{"formula": "corundum-type indium sulfide", "case": "Ti_In center, 1 in every 16 substituted", "xc": "PET-OMat-S (machine-learned potential)", "substitutional energy [eV]": -1.83}
{"formula": "Hf2NbC3", "sg": "P-3m1", "case": "Ti_Hf center, 1 in every 8 substituted", "xc": "vdW-DF-cx", "remark": "doubtful: it includes the strain energy of another functional's geometry", "substitutional energy [eV]": 0.37}
{"formula": "rhombohedral BiFeO3", "sg": "R3c", "case": "Mn substituting for Fe, 1 in 6", "xc": "r2SCAN", "substitutional energy [eV]": -0.85}
{"formula": "GeBi4Se7", "sg": "P-3m1", "case": "Pb substituting for Bi (site 2 of 2), 1 in 12", "xc": "r2SCAN", "remark": "doubtful: it includes the strain energy of another functional's geometry", "substitutional energy [eV]": 0.28}
{"formula": "ordered Cd0.25Hg0.75Se0.25Te0.75", "sg": "Amm2", "case": "In_Hg center (next to 1 Se and 3 Te), 1 in every 12 substituted", "xc": "r2SCAN", "substitutional energy [eV]": -0.24}
{"formula": "InGa5N3As3", "sg": "P3m1", "case": "Si_N center (site 1 of 3), 1 in every 12 substituted", "xc": "HSE06", "substitutional energy [eV]": 1.26}
{"formula": "Ti2IrSi2", "sg": "P4/mbm", "case": "Au substituting for Ir, 1 in 8", "xc": "PET-OMat-S (machine-learned potential)", "substitutional energy [eV]": 1.74}
{"formula": "BaSr2AlO4F", "sg": "I4/mcm", "case": "Cd_Sr center, 1 in every 8 substituted", "xc": "r2SCAN", "substitutional energy [eV]": 4.44}